According to r²SCAN, the (110) B2 ScAg surface (12.0 Å slab) has a calculated energy gap of 0.0 eV.

According to r²SCAN, Mg incorporated on the Cu sublattice in TlCuHfSe3 [Cmcm, #63] (1 of 6 replaced) has an energy of substitution of -0.7 eV.

At the HSEsol level, 4Hc-TaSe2 [P63mc] shows a near-Fermi-level density of states (DOS, window half-width ≈ 0.4 eV) of 0.553 states/eV per atom.

According to vdW-DF2, TaMo2S6 [Cm, #8] has a near-Fermi-level density of states (DOS, window half-width ≈ 0.4 eV) of 0.321 states/eV per atom.